First-principles data

## ScPd2Au [P4/mmm]
DFT-HSE06 results
lowest zone-center optical phonon frequency (negative if imaginary): 120.4 cm-1

## intermetallic VFeCoGa [F-43m, #216], +1.6% (001) biaxial strain, out-of-plane dimension fixed
DFT-r2SCAN results
remark: doubtful
lowest zone-center optical phonon frequency (negative if imaginary): 197.8 cm-1

## LaScO2 (lanthanum scandium oxide) [R-3m, #166]
SevenNet-l3i5 (machine-learned potential) results
lowest zone-center optical phonon frequency (negative if imaginary): 80.91 cm-1

## ordered In0.4Al0.6P [I-4m2, #119], at a pressure of 3 GPa
DFT-PBEsol results
lowest zone-center optical phonon frequency (negative if imaginary): 53.36 cm-1

## N4 Si1 Sn1 Zn2 [I-4, #82], under biaxial strain of -1% in the (001) plane
DFT-PBEsol results
lowest zone-center optical phonon frequency (negative if imaginary): 156.0 cm-1
mean high-frequency relative permittivity: 6.288
polarization-averaged long-wavelength refractive index: 2.507

## Sc2InGaN4 (scandium indium gallium nitride) [Pm, #6], lattice parameters set to Sc2InAlN4 values
SevenNet-l3i5 (machine-learned potential) results
lowest zone-center optical phonon frequency (negative if imaginary): 99.57 cm-1

## Ta2Ru2RhCo3 [C2/m]
DFT-PBEsol results
lowest zone-center optical phonon frequency (negative if imaginary): 72.04 cm-1
λe-ph: 0.383
electronic mean free path ℓ at room temperature: 5.523 nm

## Co2Al3 [P-3m1]
DFT-r2SCAN results
lowest zone-center optical phonon frequency (negative if imaginary): 206.7 cm-1